{"formula": "rearranged amorphous Si3N4 with NH2 and NH, then modified by adding 6.9 HF per nm²", "case": "recoil ejection of SiF2(NH2)(NH3) from the surface, kick along the outward normal to the group fragment of 1 Si, 2 F, 2 N and 5 H as a whole, which has 1 Si-N bond to the surface and whose Si lies 1.24 Å below the highest atom, 1.16 nm² cell at 0 K", "xc": "r2SCAN molecular dynamics", "remark": "not checked against measurements; a learned potential made the glass", "outward translational energy of desorbed SiF2(NH2)2 (estimated, 8.419 eV recoil) [eV]": 0.24}